| Compound | Symmetry | Functional | Result |
|---|---|---|---|
| TlAg3TiSe4 | P-43m | r2SCAN's bands with HSE06's correction to the gap (with spin-orbit coupling) | theoretical band gap with spin-orbit coupling, negative for an overlap 2.08 eV |
| Sb$_{3}$S$_{4}$Cl | P2$_{1}$/m | r2SCAN+rVV10 | energy of formation -0.4 eV/atom |